ωB97X-D3(BJ) run on gaseous HfCp(NMe2)2⁻, singlet, anion of: (cyclopentadienyl)bis(dimethylamido)hafnium (remark: more diffuse functions might bind the anion more; the ion is at best metastable) finished: ZPVE = 6.650 eV